Computed values

## PdPt2Co3O6 (C2/m)
DFT (LDA) results
theoretical density: 10.82 g/cm³
mean nearest-neighbour (NN) spacing: 1.895 Å
cell length a: 4.825 Å
unit cell dimension b: 8.358 Å
cell length c: 6.074 Å
lattice angle β of the conventional cell: 105.4 °

## TiRuO3 (R3c)
DFT-PBE results
theoretical density: 6.299 g/cm³
mean nearest-neighbour (NN) spacing: 1.979 Å
cell length a: 4.873 Å
cell length c: 15.15 Å
average distance d_avg from Ti to the 6 nearest atoms: 2.036 Å

## InAlS₃ (R3c)
DFT-PBE results
theoretical density: 3.966 g/cm³
mean nearest-neighbour (NN) spacing: 2.444 Å
cell length a: 6.368 Å
cell length c: 17.02 Å
average distance d_avg from Al to the 6 nearest atoms: 2.465 Å

## Mg₆AlSn (P6̄m2)
DFT-PBE results
theoretical density: 2.761 g/cm³
mean nearest-neighbour (NN) spacing: 3.100 Å
cell length a: 6.266 Å
cell length c: 5.156 Å
average distance d_avg from Sn to the 12 nearest atoms: 3.145 Å
average distance d_avg from Al to the 12 nearest atoms: 3.131 Å

## L10 NiPd (P4/mmm)
DFT-PBEsol results
theoretical density: 10.86 g/cm³
mean nearest-neighbour (NN) spacing: 2.590 Å
average distance d_avg from Ni to the 12 nearest atoms: 2.615 Å
average distance d_avg from Pd to the 12 nearest atoms: 2.615 Å

## LaY3O4I4 (I4mm)
PBE+D3(BJ) results
theoretical density: 5.641 g/cm³
mean nearest-neighbour (NN) spacing: 2.624 Å
cell length a: 5.615 Å
cell length c: 18.24 Å
average distance d_avg from La to the 4 nearest atoms: 2.376 Å
average distance d_avg from Y to the 4 nearest atoms: 2.247 Å

## AlIn₂GaTe₄ (I422)
DFT-PBEsol results
theoretical density: 6.232 g/cm³
mean nearest-neighbour (NN) spacing: 2.972 Å
cell length a: 7.973 Å
cell length c: 7.014 Å
average distance d_avg from In to the 4 nearest atoms: 2.838 Å
average distance d_avg from Al to the 4 nearest atoms: 3.371 Å

## W₄FeCoB₄ (C2/m)
DFT-PBE results
theoretical density: 14.31 g/cm³
mean nearest-neighbour (NN) spacing: 2.105 Å
cell length a: 7.796 Å
unit cell dimension b: 4.578 Å
cell length c: 6.359 Å
lattice angle β of the conventional cell: 114.0 °

## Mg₃AlBS₆ (Pmn2₁)
DFT-PBE results
theoretical density: 2.309 g/cm³
mean nearest-neighbour (NN) spacing: 2.170 Å
cell length a: 10.91 Å
unit cell dimension b: 5.955 Å
cell length c: 6.707 Å
average distance d_avg from B to the 3 nearest atoms: 1.841 Å

## Al3InSb2Bi2 (Fmm2)
PBE+D3(BJ) results
theoretical density: 6.650 g/cm³
mean nearest-neighbour (NN) spacing: 2.814 Å
cell length a: 8.854 Å
unit cell dimension b: 8.871 Å
cell length c: 10.90 Å
average distance d_avg from In to the 12 nearest atoms: 3.428 Å

## Si₄Ge₃C (P4̄3m)
DFT (r2SCAN) results
theoretical density: 3.944 g/cm³
mean nearest-neighbour (NN) spacing: 2.152 Å
cell length a: 5.243 Å
average distance d_avg from C to the 4 nearest atoms: 2.024 Å
average distance d_avg from Ge to the 4 nearest atoms: 2.363 Å

## GeSnSiN4 (Cm)
DFT-PBE results
theoretical density: 6.081 g/cm³
mean nearest-neighbour (NN) spacing: 1.946 Å
cell length a: 10.28 Å
unit cell dimension b: 5.925 Å
cell length c: 6.016 Å
lattice angle β of the conventional cell: 124.8 °

## Al₃AsPSb (C222₁)
DFT-PBEsol results
theoretical density: 3.559 g/cm³
mean nearest-neighbour (NN) spacing: 2.450 Å
cell length a: 5.772 Å
unit cell dimension b: 17.29 Å
cell length c: 5.771 Å
average distance d_avg from As to the 4 nearest atoms: 2.486 Å

## CdZnGeO₄ (Pmma)
DFT-PBE results
theoretical density: 6.130 g/cm³
mean nearest-neighbour (NN) spacing: 1.975 Å
cell length a: 6.125 Å
unit cell dimension b: 3.145 Å
cell length c: 8.842 Å
average distance d_avg from Ge to the 6 nearest atoms: 1.991 Å

## In₂Ga₄PSbAs₄ (Pm)
DFT-PBE results
theoretical density: 5.084 g/cm³
mean nearest-neighbour (NN) spacing: 2.503 Å
cell length a: 7.286 Å
unit cell dimension b: 4.200 Å
cell length c: 10.26 Å
lattice angle β of the conventional cell: 90.23 °

## Ta3NbO10 (Pm)
DFT-PBE results
theoretical density: 5.261 g/cm³
mean nearest-neighbour (NN) spacing: 1.865 Å
cell length a: 5.773 Å
unit cell dimension b: 3.607 Å
cell length c: 12.06 Å
lattice angle β of the conventional cell: 90.03 °